Calculated properties

| crystal | space group | case | theory | remark | result |
|---|---|---|---|---|---|
| amorphous mixed oxide of indium, gallium and zinc in the atomic proportions 2:1:1 | - | Zn atom (bonded to 4 O; 3.47 Å from the defect) at an O vacancy holding one H (charge -1; as H on metal; the missing O was bonded to 1 In, 1 Ga and 1 Zn; nearest metals Ga at 1.5 Å, In at 1.9 Å, Zn at 2.4 Å, Ga at 3.4 Å and Ga at 3.6 Å) | HSE06 on r2SCAN geometries | such values missed their lab check; a learned potential made the glass; it may ionize in a larger cell; metals trap two of the electrons, and in HSE06 such forms are almost never as stable as charge +1 | C_Q(⁶⁷Zn) -32.9 MHz |
| cubic GaAs | - | complex of substitutional tin on the gallium site and an arsenic vacancy (Sn_Ga–V_As), total magnetic moment 1 μB for q = +1 and 0 μB for q = 0, metastable configuration at q = +1 | HSE06 + one-dimensional multiphonon theory | one charge is never the lowest (negative U); from an extrapolated curve; such values missed their lab check badly, and real capture can be far faster | hole trapping cross-section at 300 K, direct multiphonon mechanism, trap charge 0 before capture 6.2e-14 cm²; hole trapping cross-section at 150 K, direct multiphonon mechanism, trap charge 0 before capture 9.9e-14 cm²; hole trapping cross-section at 450 K, direct multiphonon mechanism, trap charge 0 before capture 4.4e-14 cm²; hole trapping coefficient at 300 K via direct multiphonon emission, trap charge state 0 prior to capture 9.5e-07 cm³/s; apparent activation energy Eσ for hole capture at charge 0, from the cross-section near 300 K -0.02 eV |
| amorphous mixed oxide of indium, gallium and zinc in the atomic proportions 1:4:1 | - | Ga atom (with a share of the trapped electrons; neighbours O at 1.91, 1.93, 1.93 and 2.32 Å; nearest metal Ga at 2.59 Å; 1.78 Å from the defect) at an O vacancy (charge 0; the missing O was bonded to 3 Ga and 1 Zn; nearest metals Ga at 1.4 Å, Ga at 1.8 Å, Ga at 2.4 Å, Zn at 2.5 Å and Ga at 3.7 Å) | HSE06 ΔSCF on r2SCAN geometries | not checked against measurements; a learned potential made the glass | Ga 2p core-level binding energy shift relative to the Ga average in the defect-free film -0.83 eV |
| single Al adatom at a B-type step on Al(111) with Ge in every other edge site | - | - | r2SCAN+rVV10 | this method missed its lab check on metal adatoms; the added element's arrangement is assumed; one such structure, met by chance | adsorption energy vs. the gas-phase atom in the incorporated or restructured geometry -3.448 eV |
| bare Ni(111) | - | surface Ni atom (bonded to 9 Ni, and to N of the adsorbate; 0.1 Å above the adsorbate-free surface's top heavy atom; one of 4 alike) beside the adsorbed product of the step N2H4 → NH2* + NH2* (N2H4 dissociates at its N-N bond), coverage 1.20 per nm² | PBEsol ΔSCF on r2SCAN+rVV10 geometries | the product may have lower forms; about the mean of a spin-split line | Ni 2p3/2 CLS relative to the substrate component 0.09 eV |
| amorphous In-Zn oxide (In:Zn = 1:1) | - | O atom (bonded to 2 In and 2 Zn at 2.02 to 2.17 Å), defect-free, quenched sample 5 | LAK on r2SCAN geometries | such values missed their lab check; a learned potential made the glass | C_Q (e²qQ/h) of ¹⁷O 1.89 MHz |
| reaction Sc(Me-amd)3(g) + 1/2 Si2H6(g) → ScSi(s) + 3 C2H4(g) + 6 HCN(g) + 6 H2(g) | - | Me-amd: N,N'-dimethylacetamidinate | optB88-vdW//rev-vdW-DF2 | this method missed its lab check, putting depositions too far uphill | electronic energy of reaction 14.16 eV; reaction Gibbs energy at 200 °C with all gaseous species at partial pressures of 1 bar 3.39 eV; reaction Gibbs energy at 300 °C with all gaseous species at partial pressures of 1 bar 1.50 eV; reaction Gibbs energy at 400 °C with all gaseous species at partial pressures of 1 bar -0.39 eV |
| 4H-SiC(0001), with one OH on each top Si atom | - | ordered monolayer of the aminosilane C15H36N2Si (O-H* + R-SiMe2(NMe2) → O-SiMe2R* + HNMe2, R = 11-aminoundecyl), 2.44 molecules per nm², 1 per cell | rev-vdW-DF2 | not checked against measurements; on the hexagonally stacked one of this polytype's two terraces | average reaction energy per adsorbate (uncoated surface and gas as reference, negative = favourable) -0.88 eV; reaction energy per unit area relative to the uncoated surface and gas-phase molecules (negative = favorable) -2.1 eV/nm² |
| amorphous mixed oxide of indium, gallium and zinc in the atomic proportions 3:1:1 | - | In atom (bonded to 5 O; 2.95 Å from the defect) at interstitial H (charge -1; as a hydroxyl; nearest metals Zn at 2.5 Å, In at 2.6 Å, In at 2.6 Å, Ga at 2.6 Å and In at 2.9 Å) | r2SCAN | such values missed their lab check, which had only other elements; a learned potential made the glass; metals trap two of the electrons, and in HSE06 such forms are almost never as stable as charge +1; includes a lasting rearrangement of the glass | ¹¹⁵In nuclear quadrupole coupling constant (C_Q) 151 MHz; quadrupolar asymmetry parameter ηQ 0.65 |
| InGaZnO4 in the R3m structure with 11.1% Se occupancy of the Ga positions (dopant density 1.4×10²¹ cm⁻³) | - | ordered uncharged dopants of point symmetry m, crystal with separate gallium and zinc layers, r2SCAN-optimized lattice of the undoped material, spin-orbit effects ignored | HSE06 on r2SCAN geometries | not checked against measurements; another form is close in energy, and other methods may prefer it | computed centroid of the lowest minority-spin in-gap impurity band above the VBM 0.51 eV; computed bottom of the lowest minority-spin impurity band in the gap, above the valence band edge 0.29 eV; computed minority-spin lowest impurity band in the gap, top above the valence band maximum 0.56 eV; filling of the lowest minority-spin dopant-induced band in the energy gap 100 %; Se site-projected fraction of the lowest minority-channel impurity band in the gap 17 %; fraction of the lowest minority-spin in-gap impurity band localized on the neighbors of Se 59 % |
| Cu | No. 225 | decohesion at a (100) layer of interstitial fluorine atoms, 3.92 F atoms/nm² (1 per 4 primitive surface cells), charge-neutral supercell, cleaved between atomic layers 1.79 Å apart | RPBE on rescaled r2SCAN geometries | not checked against measurements | rigid ΔW_sep per F atom (doped minus pure crystal) -2.27 eV; ideal cleavage strength (rigid separation, estimated at the opening where the r2SCAN stress peaks) 9.71 GPa; relative shift of the maximum traction from the pure-crystal value, estimated at the opening of maximum traction in r2SCAN -46.8 % |
| Si32P4O74 model of phosphosilicate glass with one phosphorus atom per eight silicon atoms | - | reaction P=O + HCl → P(Cl)-OH of one molecule with one P=O bond, for a typical P=O bond of 1.45 Å, d(P–O) = 1.45, 1.55, 1.55, 1.59 Å at the attacked P, doubly bonded O coordinated to 1 P | r2SCAN+rVV10 | the glass is a bond-switching model | zero-point contribution to the precursor-state energy (referenced to the gas-phase molecule and pristine glass) 0.06 eV; ZPE-corrected minus uncorrected reaction energy (both measured from the free gas and the empty glass) 0.17 eV |
| amorphous SiO2 surface with 4.1 OH groups per square nanometer | - | reaction O-H* + O-Ti(OEt)3* → (O)2Ti(OEt)2* + EtOH (later ligand exchange; following O-H* + Ti(OEt)4 → O-Ti(OEt)3* + EtOH; the grafted Ti is bonded to one O of the surface), cell area 1.45 nm² | HSE06-D3(BJ)//r2SCAN+rVV10 with a CCSD(T) cluster correction | r2SCAN+rVV10 missed its lab check on barriers; may be largely strain; one patch of a glass that a learned potential made | activation energy 0.78 eV; reverse barrier height measured from the adsorbed product state 0.68 eV; overall barrier Eb (biggest climb from any state to a downstream state, up to and including desorption) 1.16 eV |
| amorphous oxide of Ga and Zn in the atomic ratio 1:1 | - | Ga atom (bonded to 4 O at 1.81 to 1.87 Å), undefected host, quenched structure no. 3 | r2SCAN with semicore states | such values missed their lab check; a learned potential made the glass | NQCC C_Q for Ga-71 15.9 MHz |
| AlCl* dissociation to Al* + Cl* on O-precovered (8.9 nm⁻²) Al/Rh-terminated RhAl(110) | - | supercell area of 1.01 nm² | r2SCAN+rVV10//rev-vdW-DF2 | the same calculation in rev-vdW-DF2 missed its lab check on clean surfaces' barriers; the saddle has no imaginary mode on a rigid slab; the surface itself rearranges; the layer rearranges into a higher form than its reference, and a lower one may exist; may include a further rebuilding of the surface | ΔEa,app (covered − clean), with gas-phase reference states -1.13 eV |
| gaseous SiF3(NHtBu) | - | name: (tert-butylamino)trifluorosilane | G0W0@ωB97X-D3(BJ)//ωB97X-D3(BJ) | - | binding energy of occupied level 19 counted down from the HOMO, degenerate levels counted once 20.0 eV |
| wurtzite BeO | - | substitutional lanthanum on the beryllium site (La_Be), q = +1 | r2SCAN | - | minimum principal value of the onsite force-constant tensor Φii of the lanthanum atom 25.6 eV/Å²; on-site force constant of La along the intermediate principal axis 25.6 eV/Å²; largest eigenvalue of the on-site force-constant matrix of La 31.1 eV/Å² |
| amorphous HfO2 sandwiched between Ti3AlC(001) electrodes | - | Al atom (bonded to 1 F at 1.95 Å and 8 Ti at 2.72 to 3.19 Å; bonded to the added F; in the electrode's outer plane) at F on O's site (1.8 Å into the amorphous HfO2 from the electrode's outer plane) in a stack | r2SCAN | one small model of the interface; the stack's own moments are left out | Bader charge on Al in the ground state -0.57 e |
| gaseous InH2Me | - | name: dihydrido(methyl)indium | binary-encounter-Bethe (BEB) theory on G0W0 levels//ωB97X-D3(BJ) | not checked against measurements | total cross section for ionization by electron impact at 10 eV 0.00995 Å²; total cross section for ionization by electron impact at 12 eV 0.550 Å²; total cross section for ionization by electron impact at 15 eV 1.59 Å²; total cross section for ionization by electron impact at 20 eV 3.60 Å²; total cross section for ionization by electron impact at 30 eV 6.21 Å²; total cross section for ionization by electron impact at 50 eV 8.28 Å² |
| amorphous InGaZnO4 | - | In atom (neighbours O at 2.00, 2.13 and 2.15 Å; H at 1.73 Å; nearest metal Zn at 3.29 Å; 1.73 Å from the defect) at an O vacancy with one H 3.5 Å away (charge -1; as H on metal; the missing O was bonded to 3 In and 1 Zn; the metals nearest to the vacant site are Zn at 1.5 Å, Zn at 1.7 Å, Zn at 1.8 Å, Zn at 2.4 Å and Zn at 3.2 Å) | HSE06 on r2SCAN geometries | such values missed their lab check, which had only other elements; a learned potential made the glass; metals trap two of the electrons, and in HSE06 such forms are almost never as stable as charge +1; includes a lasting rearrangement of the glass | ¹¹⁵In nuclear quadrupole coupling constant (C_Q) -434 MHz; quadrupolar asymmetry parameter ηQ 0.24 |
| m-HfO2 | - | complex of substitutional fluorine on the oxygen site and substitutional sulfur on the oxygen site (F_O–S_O), most stable configuration of each charge state | HSE06 | not checked against measurements | ΔE^f (q = -1, EF = Ev, hydrostatic, ΔV/V0 = -1.5%) 264 meV; ΔE^f (q = -1, EF = Ev, hydrostatic, ΔV/V0 = +1.5%) -222 meV; change in defect formation energy at -2% biaxial strain in the (001) plane for charge state -1, with the Fermi level at the VBM 332 meV; change in defect formation energy at +2% biaxial strain in the (001) plane for charge state -1, with the Fermi level at the VBM -341 meV; ΔEf (q = -1, EF = E_VBM) at -1% strain under uniaxial stress along [100] 141 meV; ΔEf (q = -1, EF = E_VBM) at +1% strain under uniaxial stress along [100] -135 meV |
| hydrogen-passivated Si(110) surface with one H per outermost Si atom | - | surface Si atom (bonded to 2 Si, and to 2 O of the adsorbate; 0.9 Å above the adsorbate-free surface's top heavy atom) beside intact adsorbed RuO4, surface coverage 0.80 nm⁻² | r2SCAN on r2SCAN+rVV10 geometries | at best metastable, as a reacted form is lower; a bond of the surface opens | Bader charge on Si in the ground state 1.47 e; final-state Bader charge of Si, including the core-hole charge 0.76 e |
| amorphous oxide of Ga and Zn in the atomic ratio 1:5 | - | O atom (bonded to 1 Ga and 2 Zn; 2.64 Å from the defect) at an O vacancy holding two H (charge 0; as two H on metals; the missing O was bonded to 1 Ga and 3 Zn; nearest metals Zn at 1.6 Å, Ga at 2.0 Å, Zn at 2.2 Å, Zn at 2.3 Å and Ga at 3.3 Å) | r2SCAN | not checked against measurements; a learned potential made the glass; with the core hole its sign may differ | ΔEB(O 1s, initial state) with respect to the pristine-film O average -0.25 eV; O 1s binding energy shift without final-state effects, relative to the same atom in the absence of the defect -0.09 eV |
| θ-TaN(0001), with a full layer of NH in the places of the next N | - | band of the antisymmetric Ta-N stretch of NH bonded to three Ta (the lower in wavenumber of 2 such; 17 modes per cell), 0.9 nm² surface cell | PBEsol | such values missed their lab check in r2SCAN+rVV10; an idealized termination; less sure, as it couples to atoms that were held | intensity-weighted ⟨ν̃_harm⟩ 450 cm-1 |